formula & symmetry & functional & result \\
\hline
chalcopyrite MgSnAs$_{2}$ & - & r²SCAN+rVV10 shifted to the HSE06 gap & refractive index extrapolated to infinite wavelength 3.09; electronic dielectric constant 9.57; refractive index at 589 nm 3.75; Δn (long-wavelength limit) 0.043; birefringence at a wavelength of 589 nm 0.104; absorption threshold for vertical transitions at α = 1 μm⁻¹ 1.41 eV \\
PbInIO6 & P312 & r²SCAN shifted to the HSE06 gap+SOC & refractive index extrapolated to infinite wavelength 2.04; electronic dielectric constant 4.18; refractive index at 589 nm 2.12; Δn (long-wavelength limit) 0.001; birefringence at a wavelength of 589 nm 0.012; V$_{d}$ 16 \\